Calculated properties

## silver pertechnetate (AgTcO4) (I-42m)
r2SCAN meta-GGA results
ρ_calc: 4.94 g/cm^3
decomposition energy (negative if stable): 44 meV atom⁻¹
energy of cohesion: 4.60 eV/atom

## LiO4SbSi (P1)
r2SCAN+U results
ρ_calc: 3.95 g/cm^3
decomposition energy (negative if stable): 36 meV atom⁻¹

## LiSrAgC4 (P1)
r2SCAN meta-GGA results
ρ_calc: 3.66 g/cm^3
decomposition energy (negative if stable): 337 meV atom⁻¹
energy of cohesion: 5.03 eV/atom

## gadolinium borate (GdBO3) (P21/m)
r2SCAN meta-GGA results
ρ_calc: 6.22 g/cm^3
decomposition energy (negative if stable): 52 meV atom⁻¹
energy of cohesion: 7.00 eV/atom